DFT results

| compound | space group | case | method | result |
|---|---|---|---|---|
| MgOsYLu | F-43m | +1.6% uniaxial strain parallel to [110] | DFT-PBEsol | calculated density 9.569 g/cm^3; avg. NN distance rNN 2.972 Å; minimum distance from Os to its nearest neighbors 2.965 Å; longest Os–X distance (X = first-shell neighbor) 3.032 Å; avg. transverse strain εT -0.539 % |
| Sc3GaN4 | C2/m | - | revPBE | CBM effective mass 0.33 m_0 |
| BiLi2SbO6 | P4/m | at p = 12 GPa | DFT-PBE | relative volume variation -8.045 % |
| Ni3IrSi8 | P4/mmm | - | TPSS | electronic DOS in a window of about ±0.4 eV centered on the Fermi energy 0.195 states/eV per atom |